Simulation summary

formula  symmetry  functional  net magnetic moment [μB per atom]
Y₂MnFe₂  Pmmn, No. 59  r2SCAN meta-GGA  0.00
LuTiO₃ perovskite  -  r²SCAN+U  0.20
Ag₅SeO₆  C2/m, No. 12  r2SCAN meta-GGA  0.00
RbCo2SbCl8  R-3  r²SCAN+U+rVV10  0.00
LaCo3P2  C2/m  r2SCAN meta-GGA  0.04
GdHg  Pm3̄m, No. 221  r2SCAN meta-GGA  3.90
BaCu₂GaS₄  I4̄2m, No. 121  r2SCAN meta-GGA  0.00
KRaAmWO₆  F4̄3m, No. 216  r2SCAN meta-GGA  0.60
Hf₄CoPd  P4/mcc, No. 124  r2SCAN meta-GGA  0.00
AgAm5S8  I-4  r2SCAN meta-GGA  2.14
YbP₅  P2₁, No. 4  r2SCAN meta-GGA  0.00
Na₂CeMnCl₈  P2/m, No. 10  r²SCAN+U+rVV10  0.42
V₄InGeN₂  P6̄m2, No. 187  r2SCAN meta-GGA  0.05
Ba₂PdIrO₆  C2/m, No. 12  r2SCAN meta-GGA  0.00
Tl₂SrFeBr₆  P1̄, No. 2  r²SCAN+U+rVV10  0.00
RhTi₂Te₄  C2/m, No. 12  r2SCAN meta-GGA  0.00